Simulation summary

| Crystal | Space group | Theory | Result | measured |
|---|---|---|---|---|
| Ti2NiPtAl2 | P-6m2 | r2SCAN | mean net atomic charge of Ti from Bader analysis 1.23 e; mean net atomic charge of Ni from Bader analysis -1.89 e; mean net atomic charge of Pt from Bader analysis -3.30 e; mean net atomic charge of Al from Bader analysis 1.36 e | - |
| SrCaRh2Zn | Imm2 | r2SCAN | volume-normalized absorption cross section of a small nanosphere in water (400–700 nm) 19 μm²/μm³; volume-normalized absorption cross section of a small nanosphere in water (700–1350 nm) 6.7 μm²/μm³ | - |
| CaCl₂O₄ | Ccce | r2SCAN+rVV10 | calculated direct gap Eg^dir 2.94 eV | - |
| Pt₇LaSb₂P₂ | I4/mmm | r2SCAN | calculated band gap in the presence of spin-orbit coupling 0.00 eV | - |
| Al₁₄Mg₃O₂₄ | Cm | r2SCAN | K/G 1.81; longitudinal sound velocity 9.83 km/s; sound velocity vT (shear mode) 5.54 km/s; Debye velocity 6.17 km/s; characteristic Debye temperature Θ 870 K; minimum lattice thermal conductivity 2.6 W/(m·K) | - |
| Ni₉TaGe₂ | P4/mmm | r2SCAN | 4p orbital population per Ge atom (occupied states) 3.1; DOS-weighted average of E − EF over occupied Ge 4p states -5.14 eV | - |
| Pd₆SrSi₄ | P6̄m2 | r2SCAN | DOS(EF) 0.33 per eV per atom | - |
| perovskite TiFeO₃ | Pnma | r2SCAN+U | bandgap pressure coefficient αP -4.5 meV/GPa; calculated V(dE_g/dV) 0.98 eV; calculated volume deformation potential of the minimum direct band gap 0.84 eV; d ln M/d ln V 0.08; inverse volume compressibility 216 GPa | TiFeO3 (ilmenite, R-3): bulk modulus = 177 GPa (isothermal, K' fixed at 4, high-pressure X-ray diffraction) |